Computed values

With PBE, we obtain for CuInO$_2$ (R3m) a N(E) within ~0.2 eV of E$_F$ of 0.400 states/eV per atom and a ⟨v$_F$⟩ of 1.845 10⁵ m/s.

With r2SCAN, we obtain for NbMnP (Pnma) a magnetic moment of 0.66 Bohr magnetons per atom.

Calculations on a $\mathrm{Ga_{Zn}}$ center (4-fold site) in tetragonal spinel Zn$_2$TiO$_4$ (on 1 of 8 sublattice sites) with PBE (remark: doubtful) yield a total spin magnetic moment of the cell of 0.926 Bohr magnetons and a largest local magnetic moment (spin contribution) of 0.322 Bohr magnetons.

With PBEsol, we obtain for a neutral O vacancy (next to 1 Mg and 1 Nb) in Ba3MgNb2O9 (P-3m1) (30-atom cell, from the pure elements) (remark: doubtful) an energy of formation of 6.25 eV.

Calculations on a $\mathrm{In_{Sn}}$ center in ordered Sn$_{0.25}$Si$_{0.25}$Ge$_{0.5}$ (P$\bar{4}$m2) (on 1 of 8 sublattice sites) with PBEsol (remark: doubtful) yield a ΔE$_{sub}$ of 0.27 eV.

With revPBE, we obtain for a $\mathrm{Vac_{Zr}}^{0}$ center in Li$_2$ZrN$_2$ (P$\bar{3}$m1) (cell size N$_{atoms}$ = 45) (remark: doubtful) a total spin magnetic moment of the cell of 2.021 Bohr magnetons.

Calculations on HfZrSe4 (P-3m1) with LDA yield a calculated E$_{gap}$ (HOMO-LUMO) of 0.000 eV.

Calculations on a $\mathrm{Vac_{P}}^{0}$ center in zinc-blende BP (F$\bar{4}$3m) (54-atom supercell, P-rich conditions) with PBEsol yield an energy of formation of 5.65 eV.